- PbSn2S2Se (space group Cmc2_1, orthorhombic): rev-vdW-DF2 (remark: doubtful: it includes the strain energy of another functional's geometry) heat of formation -0.55 eV/atom
- Sc5MnCu4 (space group P4/mmm), (110) surface, 4.5 Å film: PBEsol vacuum work function 3.47 eV
- KSb2Se4 (space group P-1), neutral Sb vacancy (3-fold site), 28-atom cell: PBEsol average outward relaxation of the first-neighbor shell around the defect -0.285 Å, maximum atomic displacement in the host lattice 0.889 Å
- sodium manganese silicate (space group Pc, monoclinic), neutral manganese interstitial (Mn(i)), 32-atom cell: r2SCAN net spin magnetic moment per cell 23.07 Bohr magnetons, largest local magnetic moment (spin contribution) 4.157 Bohr magnetons
- In6Al2N4AsP3 (space group Cm, monoclinic): PET-OMat-S (machine-learned potential) atomic volume 21.7 Å³ per atom
- 2H beta-gallium(II) selenide, iridium incorporated on the gallium sublattice (Ir(Ga)), 1 in 16: r2SCAN+D3(BJ) calculated ε(lowest unoccupied) − ε(highest occupied) 0.000 eV
- MgPt2Pd8 (space group P-1, triclinic), neutral palladium on the platinum site (Pd(Pt)), 33-atom cell, from the pure elements: r2SCAN formation enthalpy 0.06 eV
- YNiCuSi2 (space group I-4m2), (100) surface, 11.8 Å film: r2SCAN DOS within ~0.2 eV of EF 0.497 states/eV per atom
- Hf5In3 (space group Cmmm), neutral Hf vacancy (site 2 of 3), 32-atom cell: r2SCAN+SOC DOS within ~0.4 eV of EF 0.809 states/eV per atom
- Ti2As, (001)-oriented film, about 14 Å thick, with Nb for the outermost Ti: PBEsol DOS within ~0.2 eV of EF 0.639 states/eV per atom
- FePdSb4 (space group P2_1/c, monoclinic), (010) surface, 6.4 Å film: HSE06 calculated E_gap 0.00 eV
- ZrFePd4 (space group F-43m, cubic): LDA DOS within ~0.4 eV of EF 1.095 states/eV per atom, spin polarization around the Fermi energy -60.33 %, largest local magnetic moment (spin contribution) 3.146 Bohr magnetons